Calculated properties

compound  symmetry  method  remark  result
trigonal Ba2(OH)2IBr  P3m1  r2SCAN  -  ΔH_f -2.1 eV/atom
RbNaAt2  R-3m  r2SCAN+rVV10 shifted to the HSE06 gap  -  long-wavelength refractive index 1.88; ion-clamped dielectric constant 3.54; n at 589 nm 1.95; Δn(λ → ∞) 0.008; birefringence Δn at 589 nm 0.009; Abbe value 18
Sm3Re2O9  P-1  r2SCAN  4f levels left out  hydrostatic pressure coefficient of the energy gap -9.8 meV/GPa; theoretical ∂E_g/∂(ln V) 1.46 eV; theoretical logarithmic volume derivative of the minimum direct bandgap 0.68 eV; K 149 GPa
GeVTe3  P-1  r2SCAN+rVV10  -  ΔH_f -0.3 eV/atom
Na4PmTm3Te8  R-3m  r2SCAN+rVV10  -  distance between the nearest thulium and tellurium atoms 3.05 Å; distance between the nearest promethium and tellurium atoms 3.12 Å; distance between the nearest sodium and tellurium atoms 3.15 Å
Sc2CoAu  P4/mmm  r2SCAN  -  mean Bader basin volume V_Bader of Sc 11.0 Å3; mean Bader basin volume V_Bader of Co 21.4 Å3; mean Bader basin volume V_Bader of Au 26.7 Å3
tetragonal Y2MgPd5Zn2  P4/mbm  r2SCAN  -  R(450 nm) 48 %; R(550 nm) 61 %; R(633 nm) 66 %; R(650 nm) 67 %
CrAsSe3  Pnma  r2SCAN+rVV10  -  magnitude of the As quadrupole coupling constant 102 MHz; As NQR frequency ν_NQR (highest line) 51.0 MHz